Calculated properties

## vanadium selenide (VSe3) (space group P2_1/m, No. 11), T/K = 300
r2SCAN+rVV10 results
a-axis lattice thermal conductivity of a single 100 nm grain: 0.50 W/(m·K)
lattice thermal conductivity κ_L of an individual 100 nm crystallite along the b axis: 6.0 W/(m·K)
grain-interior phonon thermal conductivity parallel to c at 100 nm grain size: 0.57 W/(m·K)